Calculations on SiSn (F-43m) with GFN1-xTB (tight binding) yield an energy relative to the P3m1 structure of 50.17 meV/atom.
Calculations on metacinnabar (mercuric sulfide) with GGA-PBEsol yield an energy relative to the P3m1 structure of -1.95 meV/atom.
With r²SCAN, we obtain for AuBiPb (No. 70) (remark: doubtful) an energy relative to the P3m1 structure of 36.35 meV/atom.
Calculations on rock-salt magnesium sulphide with LDA (remark: doubtful: it includes the strain energy of another functional's geometry) yield an energy relative to the P3m1 structure of -134.4 meV/atom.
Calculations on 2H-carborundum (No. 186) (started as wurtzite) with r²SCAN yield an energy relative to the P3m1 structure of 3.98 meV/atom.
With r²SCAN, we obtain for HfTaZr (No. 129) (remark: doubtful) an energy relative to the P3m1 structure of 48.34 meV/atom.
Calculations on CuIn₃ (No. 194) with PET-MAD-S 1.6 (machine-learned potential) yield an energy relative to the P3m1 structure of 66.27 meV/atom.
With r²SCAN, we obtain for wurtzite zinc(II) sulfide (No. 186) (started as wurtzite) an energy relative to the P3m1 structure of 2.18 meV/atom.
Calculations on HgPbSe₂ (No. 166) with HSE (remark: doubtful: it includes the strain energy of another functional's geometry) yield an energy relative to the P3m1 structure of 80.79 meV/atom.
With WC, we obtain for zinc-blende tin monocarbide (No. 216) an energy relative to the P3m1 structure of 1.45 meV/atom.